Computed values

Compound & Symmetry & Case & Functional & Remark & Result \\
\hline
InAlNSb & No. 156 & - & r²SCAN & - & cell volume per atom 20.2 Å^3/atom \\
HgCdTeSe & No. 123 & - & PBEsol & - & calculated VBM–CBM gap 0.00 eV \\
LiBGeO$_{4}$ & No. 82 & - & PBEsol & without LO-TO splitting & highest optical phonon frequency at Γ 924 cm⁻¹ \\
Ga$_{2}$Al$_{4}$N$_{3}$As$_{3}$ & No. 8 & - & r²SCAN & - & cell volume per atom 16.0 Å^3/atom \\
MnPd$_{5}$Sb & No. 123 & - & r²SCAN & - & bulk modulus B 148 GPa \\
WInO$_{4}$ & No. 164 & (10$\bar{1}$0) in-plane biaxial strain of -3% & r2SCANh & - & calculated VBM–CBM gap 4.61 eV \\
CsRbBi$_{2}$O$_{5}$ & No. 1 & - & PBEsol & - & m$_{e}$* 1.44 mₑ \\
FeCo4Ga & C2/m & - & MACE-MPA-0 (machine-learned potential) & - & cell volume per atom 11.7 Å^3/atom \\
Na$_{2}$BrI & No. 74 & - & LDA & - & cell volume per atom 27.6 Å^3/atom \\
CrIr2Sn & Fm-3m & - & r²SCAN & without LO-TO splitting & highest optical phonon frequency at Γ 222 cm⁻¹ \\
BaCaIr$_{2}$O$_{8}$ & No. 5 & - & PBEsol & - & cell volume per atom 15.3 Å^3/atom \\
BaAgIn$_{6}$ & No. 123 & - & optB88-vdW & - & density of states N(E) averaged over approximately E$_{F}$ ± 0.2 eV 0.287 states/eV per atom \\